Calculated properties

| Compound | Symmetry | System | Method | Remark | Result |
|---|---|---|---|---|---|
| AlN (aluminum nitride) | - | Sr(Al), total magnetization (μB): 2 for q = +1, 1 for q = 0 | HISS | - | ΔQ (+1/0) 1.93 amu^½ Å; maximum atomic displacement between charge states +1 and 0 0.15 Å |
| InGaZnO4 (IGZO) | P2/m, monoclinic | nearest-neighbor W(In)–O(i) pair, cation-ordered structure, In site coordinated by 6 O, average distance 2.19 Å, total magnetic moment 0 μB for q = +3 and 1 μB for q = +2, metastable configuration for q = +3 | hybrid DFT (HSE06) | one charge is never the lowest (negative U) | ΔQ (+3/+2) 5.75 amu^½ Å; maximum atomic displacement between charge states +3 and +2 0.53 Å |
| zinc-blende CdTe | F-43m | Re on Cd's site, net spin 1 μB at charge +2 and 0 μB at charge +1 | HISS | - | ΔQ (+2/+1) 3.03 amu^½ Å; maximum atomic displacement between charge states +2 and +1 0.10 Å |
| beta-gallium(III) oxide | C2/m, monoclinic | nearest-neighbor S(O)–V(Ga) pair, mean bond lengths 1.84 Å to the 4 O neighbours of the Ga site and 1.87 Å to the 3 Ga neighbours of the O site, net magnetization 1 μB at charge 0 and 0 μB at charge -1 | DFT (r2SCAN) | the same atoms are lower as another defect | ΔQ (0/-1) 3.12 amu^½ Å; maximum atomic displacement between charge states 0 and -1 0.25 Å |
| alpha-quartz silica | - | nearest-neighbor C(O)–V(O) pair, total magnetization (μB): 0 for q = +2, 1 for q = +1 | DFT (r2SCAN) | an unsure charge correction | ΔQ (+2/+1) 2.44 amu^½ Å; maximum atomic displacement between charge states +2 and +1 0.23 Å |
| diamond cubic Si | Fd-3m | Bi on Si's site next to C on Si's site, net spin 0 μB at charge +1 and 1 μB at charge 0 | HISS | - | ΔQ (+1/0) 2.00 amu^½ Å; maximum atomic displacement between charge states +1 and 0 0.34 Å |
| monoclinic HfO2 | P21/c | Mg on Hf's site next to Ti on Hf's site, net spin 0 μB at charge -2 and 1 μB at charge -3 | HISS | the pair isn't bound at some charges | ΔQ (-2/-3) 1.66 amu^½ Å; maximum atomic displacement between charge states -2 and -3 0.12 Å |
| GaAs (gallium arsenide) | - | Mo(Ga), total magnetization (μB): 2 for q = +1, 1 for q = 0 | DD-r2SCAN | the spin is unsure | ΔQ (+1/0) 1.10 amu^½ Å; maximum atomic displacement between charge states +1 and 0 0.04 Å |
| substitutional N on an O site near the amorphous HfO2/amorphous In3GaZn2O8 interface | - | 6.4 Å deep in the a-In3GaZn2O8 layer measured from interface 1, bonded to 1 Ga, 2 In and 1 Zn | hybrid DFT (HSE06) | one site in one model; the glass itself may hold the carrier; includes a wider rearrangement of the stack; this method missed its lab check; includes rebonding | ΔQ (+2/-1) 17.7 amu^½ Å |
| O interstitial near the SiO2–Si(110) interface | - | 3.2 Å into the amorphous SiO2 from interface 1, bonded to 2 Si at charge 0, bonded to 1 H + 1 Si at charge -2 | hybrid DFT (HSE06) | one site in one model; one charge is only metastable; its rebonding leaves an atom further out short of a bond; the defect moves or rebonds away from this site; not converged with the cell's size; this method missed its lab check; includes rebonding | ΔQ (0/-2) 10.9 amu^½ Å |
| O vacancy near an interface of the Al2O3/SiO2/Si(001) stack | - | Si(001)/a-SiO2, lower interface (#4), 2.6 Å into the SiO2, bonded to 2 Si | hybrid DFT (HSE06) | one site in one model; one charge is only metastable; the defect moves or rebonds away from this site; this method missed its lab check; includes rebonding | ΔQ (+2/0) 13.9 amu^½ Å |
| sinoite (disilicon dinitride oxide) | - | Sb(Si), total magnetization (μB): 0 for q = +1, 1 for q = 0 | HISS | - | ΔQ (+1/0) 4.26 amu^½ Å; maximum atomic displacement between charge states +1 and 0 0.55 Å |
| baddeleyite (zirconium dioxide) | - | Pt(Zr), total magnetization (μB): 2 for q = +2, 1 for q = +1 | HISS | the same atoms are lower as another defect | ΔQ (+2/+1) 1.73 amu^½ Å; maximum atomic displacement between charge states +2 and +1 0.15 Å |
| wurtzite ZnO | P63mc | Au on Zn's site, net spin 1 μB at charge +2 and 0 μB at charge +1 | DFT (r2SCAN) | one charge would lose its carrier to a band; depends on the cell's size | ΔQ (+2/+1) 1.35 amu^½ Å; maximum atomic displacement between charge states +2 and +1 0.07 Å |
| O at an interstitial site near the interface between (001)-oriented bixbyite In2O3 and an amorphous Al2O3 overlayer | - | charge-dependent bonding (+2: 2 Al + 1 In, -2: 4 Al), 0.4 Å within a-Al2O3 from interface 2 | hybrid DFT (HSE06) | one site in one model; a metastable level; the defect moves or rebonds away from this site; its depth differs with its charge; this method missed its lab check; includes rebonding | ΔQ (0/-1) 18.1 amu^½ Å |
| MgO (magnesium oxide) | - | Re(Mg), total magnetization (μB): 2 for q = +1, 1 for q = 0 | hybrid DFT (HSE06) | - | ΔQ (+1/0) 1.08 amu^½ Å; maximum atomic displacement between charge states +1 and 0 0.10 Å |